DFT-PBEsol predicts that SnPbSi₆ (space group P4̄2m, No. 111) has an incompressibility of 72 GPa. DFT (r2SCAN) gives WMn2Si (space group Fm-3m) an incompressibility of 301 GPa. Measurements on ZnSiO3 (ilmenite) find a bulk modulus of 216 GPa (K' assumed 4, static compression XRD). DFT-PBEsol gives zinc metasilicate (space group Amm2, No. 38) an incompressibility of 109 GPa. DFT-PBEsol gives Sr2PbSiCl2 (space group C2/c) (remark: doubtful: it relaxed to a cell whose proportions differ from the given one's by over 8%) an incompressibility of 26 GPa. PET-OMAD-S (machine-learned potential) gives HfSi₃C₄ (space group Amm2, No. 38) an incompressibility of 184 GPa. DFT-PBEsol predicts that Ca₂CdNi₂ (space group Immm, No. 71) has an incompressibility of 63 GPa. DFT-PBEsol predicts that SrZnInGe₂ (space group Imm2, No. 44) has an incompressibility of 56 GPa. DFT-PBEsol gives BAl₃SbAs₃ (space group P3m1, No. 156) an incompressibility of 71 GPa.